{"formula": "Cs2ZrI4Cl2", "sg": "C2/m", "xc": "r²SCAN+rVV10", "mean Bader charge on cesium atoms [e]": 0.84, "mean Bader charge on zirconium atoms [e]": 2.20, "mean Bader charge on iodine atoms [e]": -0.62, "mean Bader charge on chlorine atoms [e]": -0.70}
{"formula": "Cu2MgIn2S5", "sg": "No. 8", "xc": "DFT-r2SCAN", "mean Bader charge on copper atoms [e]": 0.53, "mean Bader charge on magnesium atoms [e]": 1.67, "mean Bader charge on indium atoms [e]": 1.31, "mean Bader charge on sulfur atoms [e]": -1.07}
{"formula": "PbCr3S5", "sg": "No. 12", "xc": "DFT-r2SCAN", "mean Bader charge on lead atoms [e]": 0.70, "mean Bader charge on chromium atoms [e]": 1.39, "mean Bader charge on sulfur atoms [e]": -0.97}
{"formula": "Tl5At3Br2", "sg": "No. 12", "xc": "r²SCAN+rVV10", "mean Bader charge on thallium atoms [e]": 0.58, "mean Bader charge on astatine atoms [e]": -0.52, "mean Bader charge on bromine atoms [e]": -0.67}
{"formula": "ordered BaSn0.5Ge0.5", "sg": "No. 11", "xc": "DFT-r2SCAN", "mean Bader charge on barium atoms [e]": 1.16, "mean Bader charge on tin atoms [e]": -1.05, "mean Bader charge on germanium atoms [e]": -1.28}
{"formula": "Na6(PO4)2·H2O", "sg": "No. 15", "xc": "DFT-r2SCAN", "mean Bader charge on sodium atoms [e]": 0.89, "mean Bader charge on hydrogen atoms [e]": 0.63, "mean Bader charge on phosphorus atoms [e]": 3.84, "mean Bader charge on oxygen atoms [e]": -1.59}
{"formula": "BaCo6As4", "sg": "No. 139", "xc": "DFT-r2SCAN", "mean Bader charge on barium atoms [e]": 1.26, "mean Bader charge on cobalt atoms [e]": 0.13, "mean Bader charge on arsenic atoms [e]": -0.51}
{"formula": "HfZrCuZn", "sg": "P4mm", "xc": "DFT-r2SCAN", "mean Bader charge on hafnium atoms [e]": 1.23, "mean Bader charge on zirconium atoms [e]": 1.16, "mean Bader charge on copper atoms [e]": -1.26, "mean Bader charge on zinc atoms [e]": -1.12}
{"formula": "CaCrF5", "sg": "No. 19", "xc": "r²SCAN+U", "mean Bader charge on calcium atoms [e]": 1.72, "mean Bader charge on chromium atoms [e]": 2.06, "mean Bader charge on fluorine atoms [e]": -0.76}
{"formula": "Na3Sn2ClF6", "sg": "R-3c", "xc": "DFT-r2SCAN", "mean Bader charge on sodium atoms [e]": 0.90, "mean Bader charge on tin atoms [e]": 1.51, "mean Bader charge on chlorine atoms [e]": -0.81, "mean Bader charge on fluorine atoms [e]": -0.82}
{"formula": "Cu2O3", "sg": "Fdd2", "xc": "DFT-r2SCAN", "mean Bader charge on copper atoms [e]": 1.34, "mean Bader charge on oxygen atoms [e]": -0.90}
{"formula": "La2YSi2", "sg": "P4/mbm", "xc": "DFT-r2SCAN", "mean Bader charge on lanthanum atoms [e]": 1.17, "mean Bader charge on yttrium atoms [e]": 0.99, "mean Bader charge on silicon atoms [e]": -1.67}
{"formula": "La2Sc4Si3O2", "sg": "I4/mmm", "xc": "DFT-r2SCAN", "mean Bader charge on lanthanum atoms [e]": 1.37, "mean Bader charge on scandium atoms [e]": 1.61, "mean Bader charge on silicon atoms [e]": -2.09, "mean Bader charge on oxygen atoms [e]": -1.46}
{"formula": "Bi2AlTe2BrCl4", "sg": "No. 15", "xc": "r²SCAN+rVV10", "mean Bader charge on bismuth atoms [e]": 0.99, "mean Bader charge on aluminum atoms [e]": 2.46, "mean Bader charge on tellurium atoms [e]": -0.28, "mean Bader charge on bromine atoms [e]": -0.62, "mean Bader charge on chlorine atoms [e]": -0.82}
{"formula": "Ti2Pd2Au", "sg": "No. 63", "xc": "DFT-r2SCAN", "mean Bader charge on titanium atoms [e]": 1.54, "mean Bader charge on palladium atoms [e]": -0.85, "mean Bader charge on gold atoms [e]": -1.37}
{"formula": "Zn2CoAsO6", "sg": "No. 15", "xc": "r²SCAN+U", "mean Bader charge on zinc atoms [e]": 1.36, "mean Bader charge on cobalt atoms [e]": 1.52, "mean Bader charge on arsenic atoms [e]": 2.85, "mean Bader charge on oxygen atoms [e]": -1.18}